DFT results

formula	system	theory	remark	net Pt growth per cycle (200 °C) [atoms/nm²]	net Si growth per cycle (200 °C) [atoms/nm²]
PtSi growth on Si-terminated PtSi(011) (unit cell with b < a < c) by thermal ALD with PtCl2(CO)2, Si2Cl6 and H2 dosed in that order	doses: 10 Pa for 2 s then 100 Pa for 10 s then 100 Pa for 10 s, with 5 s purges	a mean-field microkinetic model on r2SCAN+rVV10//rev-vdW-DF2 (worse than guessing on published processes)	this model missed its lab check; growth from the precursor alone may be false; the model has no sink for the precursor's carbon, so any that stays limits growth; some by-products' volatility is assumed; saturation is unsure, as dense layers rebuild the surface; no growth of PtSi, with solid C favoured; that may be false, as this functional puts deposition too far uphill; not yet steady	0.0065	0.00